First-principles data

With r2SCAN, we obtain for the 193Ir Mössbauer spectrum of Zr4IrSi in P4/mcc an isomer shift against Ir metal (Ir) of 2.32 mm/s.

Calculations on HfNbRu2 in P4/mmm with r2SCAN yield a wavelength (dip in reflectance) of 740 nm and a reflectance (dip in reflectance) of 48 %.

With r2SCAN, we obtain for ordered Mg1.5Zn0.5Ni in No. 227 (remark: metallic, and in good metals electrons carry most of the heat) a bulk over shear modulus of 2.01, a longitudinal sound speed of 5.46 km/s, a transverse sound speed of 2.99 km/s, a mean sound speed of 3.33 km/s, a Debye temperature of 398 K and a minimum lattice thermal conductivity of 1.0 W/(m K).

Calculations on Ba6MgIn in No. 139 with r2SCAN yield an electrons outside the atoms per formula unit of 0.17.

With r2SCAN, we obtain for Zr2CoNi3Si4 in P-4m2 an elastic constant (C11) of 293 GPa, an elastic constant (C12) of 95.2 GPa, an elastic constant (C13) of 162 GPa, an elastic constant (C33) of 250 GPa, an elastic constant (C44) of 103 GPa and an elastic constant (C66) of 93.9 GPa.

With r2SCAN, we obtain for Ca4Ta2O9 in No. 176 an electron mass (in the ab plane) of 1.6 m_e and an electron mass (along c) of 9.7 m_e.

Calculations on BiTiS3 in No. 62 with r2SCAN+rVV10 yield a bulk over shear modulus of 1.59, a longitudinal sound speed of 3.88 km/s, a transverse sound speed of 2.27 km/s, a mean sound speed of 2.52 km/s, a Debye temperature of 271 K and a minimum lattice thermal conductivity of 0.61 W/(m K).

Calculations on Nb2Pt9Cu in No. 123 with r2SCAN yield a mean Bader basin volume (Nb) of 11.5 Å³, a mean Bader basin volume (Pt) of 16.6 Å³ and a mean Bader basin volume (Cu) of 10.6 Å³.

Calculations on Mg2RhH5 in No. 129 with r2SCAN yield a mean Bader basin volume (Mg) of 5.8 Å³, a mean Bader basin volume (Rh) of 22.6 Å³ and a mean Bader basin volume (H) of 7.4 Å³.

Calculations on Na2ClF6 in P21/c with r2SCAN yield a formation energy of -1.60 eV per atom.

With r2SCAN+rVV10 shifted to the HSE06 gap, we obtain for LiScGeS3 in No. 11 a computed onset above band gap of 0.12 eV, an onset of direct absorption at 10 per μm of 2.88 eV, a direct absorption at 589 nm of 1.3 per μm and an efficiency of an ideal solar cell 0.5 μm thick by direct absorption of 19.9 %.

Calculations on Ti2Rh9Zn in No. 123 with r2SCAN yield a states at the Fermi level per eV per atom of its element (Ti 3d) of 0.74, a states at the Fermi level per eV per atom of its element (Rh 4d) of 0.90 and a states at the Fermi level per eV per atom of its element (Zn 3d) of 0.032.

With r2SCAN, we obtain for RaPt2O6 in P-31m a states at the Fermi level of 0.088 per eV per atom.

Calculations on C6H17BClN in No. 4 with r2SCAN+rVV10 yield a nearest neighbours (C–H) of 1.09 Å, a nearest neighbours (H–B) of 1.20 Å, a nearest neighbours (C–N) of 1.51 Å and a nearest neighbours (B–Cl) of 1.89 Å.

With HSE06, we obtain for PtSc7Br12 in No. 148 a computed band gap of 1.19 eV.

Calculations on RaMgGe in No. 129 with r2SCAN yield a field gradient Vzz (Ra) of 9.65 ×10²¹ V/m², a field gradient's asymmetry (Ra) of 0.00, a field gradient Vzz (Mg) of 0.04 ×10²¹ V/m², a field gradient's asymmetry (Mg) of 0.00, a quadrupole coupling size (Mg) of 0.203 MHz and a highest NQR line (Mg) of 0.061 MHz.